Simulation summary

At the DFT (PBEsol) level, trigonal Sc6Sn2N [P-3m1] shows an E_form of -0.93 eV/atom.